Nb4AuC2Se (space group P-6m2, #187) by r²SCAN -> elastic constant (C11) 291 GPa, elastic constant (C12) 69.1 GPa, elastic constant (C13) 173 GPa, elastic constant (C33) 303 GPa, elastic constant (C44) 92.3 GPa
Ca7ZrN6 (space group Ibam) by r²SCAN -> mean electron effective mass 0.46 m_e
Sc5Sb4Se (space group Immm) by r²SCAN -> volume 24.4 Å³/atom
Rb2AlNp3O12 (space group R-3m, #166) by r²SCAN -> net magnetic moment 0.00 μB/atom